Task: estimate the DFT-r2SCAN result for grain-boundary S in fcc Cu (Σ9 asymmetric tilt, planes (111)/(1̄1̄5), axis [11̄0]) (one solute atom per 1.00 nm²) (remark: this method missed its lab check).
Answer: energy change on moving the solute from a substitutional site in bulk Cu to the most stable segregation site -0.65 eV